Simulation summary

BEEF-vdW on rescaled rev-vdW-DF2 geometries predicts that substitutional Ti at the Si site 4.2 Å below the Si-terminated (011) surface of MnP-type RhSi (lattice parameters b < a < c) (remark: the same calculation in rev-vdW-DF2 missed its lab check on pure metals) has a Ti_Si defect formation energy with chemical potentials from solid Ti and solid Si of 1.08 eV. r²SCAN-D4//ωB97X-D3(BJ) gives gaseous GeCl3(NMe2) (name: trichloro(dimethylamino)germane) (remark: not checked against measurements) a vertical ionisation energy (VIE) of 8.91 eV, an adiabatic ionization energy of 8.22 eV, an adiabatic electron affinity EA_ad of 1.55 eV and a first VDE of the corresponding monoanion of 2.99 eV. DFT-PBEsol gives In-site P (P<sub>In</sub>) in cubic indium monoarsenide (F-43m) (net charge +2 e) (remark: the host's gap nearly or wholly closes in this functional) a P self-force constant (same in all directions) of 9.5 eV/Å². RPBE//r²SCAN+rVV10 predicts that the etch step SF6(g) → 3 F (each on 2 Ag) + SF3 (near the surface, with no covalent bond to it), where the SF3 is held as a cation (SF6 breaking its S-F bond) on clean Ag(111) slab (1.15 nm² supercell) (remark: not checked against measurements) has a reactant adsorption energy before reaction (negative means binding) of 0.17 eV and a reaction energy referenced to the separated reactants of -0.75 eV. PBEsol + Landauer transport predicts that ruthenium at a Σ5 coincidence-site-lattice symmetric tilt boundary in fcc Cu, (310) plane and [001] tilt axis (dopant on Cu site, 4.95 dopant atoms/nm²) (remark: the same calculation in r2SCAN missed its lab check on pure metals' clean boundaries; what a magnetic solute adds depends strongly on the functional; the functionals differ on the solute's moment; may not be converged; its magnetic state is unsure) has a specific resistance of the spin-up channel of 1.25 fΩ m² and a spin-down specific resistance of 1.25 fΩ m². r²SCAN ΔSCF predicts that an O atom (of a hydroxyl; neighbours Ga at 1.92 Å (which has 4 O), Ga at 2.06 Å (5 O); H at 0.981 Å; 0.98 Å from the defect) at interstitial H (charge -1; as a hydroxyl; nearest metals Ga at 2.4 Å, Ga at 2.5 Å, Ga at 2.5 Å, Ga at 2.6 Å and Ga at 2.9 Å) in non-crystalline Ga<sub>2</sub>O<sub>3</sub> (remark: a learned potential made the glass; metals trap two of the electrons, and in HSE06 such forms are almost never as stable as charge +1; without the cell's charged background, about 0.2 eV higher per unit of positive charge) has a core-electron binding energy shift ΔCEBE of O 1s from the O mean in the defect-free film of 1.24 eV. HSE06 on r²SCAN geometries gives a Ga atom (bonded to 5 O at 1.85 to 2.28 Å) in amorphous In-Ga-Zn-O (In:Ga:Zn = 2:1:1) (melt-quench model no. 4, without defects) (remark: such values missed their lab check; a learned potential made the glass) a nuclear quadrupole coupling constant C_Q of ⁷¹Ga of 24.5 MHz. optB88-vdW//rev-vdW-DF2 predicts that the reaction Me-amd* + CH3CH2OH* → HMe-amd* + CH3CH2O* on Ru(0001) (HMe-amd: N,N'-dimethylacetamidine, Me-amd: N,N'-dimethylacetamidinate) (remark: not checked against measurements) has a reaction energy relative to isolated adsorbed species, without coadsorbate interactions of -0.35 eV. RPBE//r²SCAN+rVV10 gives the ligand transfer O* + CCl4 → O-CCl3* + Cl*, which hands Cl to a top In atom (originally bonded to 5 O) on bare bixbyite In2O3(111) (1.78 nm² cell) (remark: not checked against measurements; the ligand ends on another atom) a reaction energy referenced to the separated reactants of -1.42 eV. HSE06 (partly with r²SCAN force constants) + T-matrix and Boltzmann transport predicts that Cu on B's site in cubic BN (charge -2, no free-carrier scattering, 1e20 defects/cm³) (remark: the same calculation in r2SCAN missed its lab check on dopants that give free carriers; the defect's scattering is probably a little low; from a small supercell, whose images affect the defect strongly) has a k<sub>L</sub> (T = 300 K, boundary scattering length 20 nm) of 55.9 W/(m·K), a k<sub>L</sub> (T = 300 K, boundary scattering length 100 nm) of 134 W/(m·K) and a k<sub>L</sub> (T = 300 K, boundary scattering length 1000 nm) of 231 W/(m·K). RPBE on r²SCAN+rVV10 geometries predicts that tetragonal (P4mm) KNbO<sub>3</sub>(001) sandwiched between short-circuited Pd(001) electrodes (17 cation planes thick, ending in NbO2, fcc Pd strained to fit the film, abrupt single-domain model) (remark: not checked against measurements; sensitive to the k-mesh; carriers spilled into the film in r2SCAN+rVV10, so barriers and fields reflect a pinned band edge, not the interface) has an out-of-plane electric field in the film (negative when opposite to the polarization) of -1.1 MV/cm. r²SCAN with semicore states gives an O atom (bonded to 2 Ga and 1 Zn at 1.86 to 2.00 Å) in low-density a-InGaZnO<sub>4</sub> (ρ = 5.24 g/cm³) (melt-quench model no. 2, without defects) (remark: such values missed their lab check; a learned potential made the glass) a NQCC C_Q for ¹⁷O of -2.22 MHz. rev-vdW-DF2 predicts that WCp2 adsorbed on W(110) has a shortest W-W bond length at the adsorbate/surface interface of 2.59 Å, a closest C(ads)–W(surf) contact of 2.17 Å, a maximum W-C bond length within the adsorbate of 2.40 Å and a longest intra-adsorbate C-C bond length of 1.53 Å. RPBE-D3//r²SCAN+rVV10 gives Al(CH3)3 adsorbed on the bare InP(110) surface (intact molecule, surface coverage 0.68 nm^-2) (remark: the same calculation in r2SCAN+rVV10 missed its lab check) an adsorption energy with respect to half a free trimethylaluminium dimer of -0.71 eV. r²SCAN+rVV10 gives the reaction Zr(NH3)* + 4 F* → ZrF4(NH3)(g) at the added Zr atom (originally bonded to 6 F) on β-ZrF4(100) with one added ZrF4 unit (1.54 nm² cell) (remark: not checked against measurements) an E<sub>des</sub>(etch product) of 2.60 eV. B2GP-PLYP-D3(BJ)//ωB97X-D3(BJ) gives the electron-attachment-induced cleavage of vapor-phase GeHF<sub>2</sub> into neutral GeHF and the atomic fluorine anion (remark: not checked against measurements) an E<sub>th</sub> (thermochemical, 0 K) of 0.50 eV. r²SCAN+rVV10 predicts that rock salt ZnO with Mg on 75% of the cation sites (stress-free, one quasi-random Mg36Zn12O48 cell) has an average volume per cation of 18.66 Å^3. rev-vdW-DF2//r²SCAN+rVV10 gives the reaction [C2H3O2]* + Mo(C6H6)2 → [C2H3O2]Mo(C6H6)* + C6H6 at a full inhibitor layer of acetic acid (bound by AcOH → C2H3O2* + ½ H2; 5.6 per nm²), less one molecule per cell, on clean TiN(100) (surface cell area 1.78 nm²) (remark: not checked against measurements; a structure isn't fully relaxed; from a constrained structure, not a true saddle) a ΔE<sub>TS</sub> (vs. separated reactants) of 2.76 eV. RPBE//rev-vdW-DF2 gives splitting of chemisorbed TiBr<sub>2</sub> into adsorbed TiBr and a bromine adatom on Al-terminated Al<sub>3</sub>Ti(110) (remark: the program warned about an electronic state) an activation barrier relative to the adsorbed reactant of 0.55 eV. PBEsol ΔSCF on r²SCAN geometries gives the B–C complex (B<sub>C</sub>–C<sub>i</sub>) in 4H-carborundum (4H polytype, charge -1, on the C site with 4 Si at 1.89 Å, atom: Si with 3 C at 1.86 to 1.89 Å and 1 B at 1.89 Å, 1.9 Å from the defect) (remark: such values missed their lab check; the frozen core may make Si's shifts 10 to 20% too large) a Si 2p binding energy shift with respect to the corresponding site in the pristine bulk of -1.27 eV and a ΔE<sub>B</sub>(Si 2p) relative to the perfect-crystal Si site average of -1.25 eV. HSEsol predicts that a vacancy on the Si sublattice (V<sub>Si</sub>) in zircon-type ZrSiO<sub>4</sub> (charge-state-specific ground-state geometry) (remark: the same atoms are lower as another defect; a doubtful state; the supercell may bias an open shell's anisotropy; not checked against measurements) has a slope of the defect formation energy versus biaxial strain in the (001) plane (tensile positive) for charge state 0 of -99 meV/%, a rate of change of the formation energy with uniaxial-stress tensile strain along [100], q = 0, lowest value over orientations of -56 meV/% and a strain sensitivity of the defect formation energy under [100] uniaxial tensile stress, signed maximum over orientations (q = 0) of -38 meV/%. HSE06//r²SCAN+rVV10 predicts that the removal of one surface atom as H2O(g) on amorphous HfO<sub>2</sub> with 6.7 OH/nm² after adsorption of 5.0 HF/nm² (1.20 nm² supercell) (remark: not checked against measurements; a rebuilt layer, which a real surface needn't reach; an upper bound; one patch of a glass that a learned potential made) has a ΔE<sub>removal</sub> at the most favorable site found, with any ligands drawn from the surface of 0.52 eV. CCSD(T)//ωB97X-D3(BJ) predicts that the gas-phase ion-pair process e⁻ + Hf(NH<sub>2</sub>)<sub>3</sub> → Hf(NH<sub>2</sub>)<sub>2</sub>⁺ + NH<sub>2</sub>⁻ + e⁻ (remark: not checked against measurements) has an E<sub>th</sub> (thermochemical, 0 K) of 9.94 eV. DD-PBE0 on HSE06 geometries gives a vacancy of Si in Si2N2O (Cmc21) (charge +1, spin 1/2, about C1 symmetry, nucleus: Si with 1 O at 1.62 Å and 3 N at 1.71 to 1.74 Å, 3.49 Å from the atom with the most spin) (remark: the state is in doubt) a site spin magnetisation (Voronoi-cell integration) of 0.001 electrons.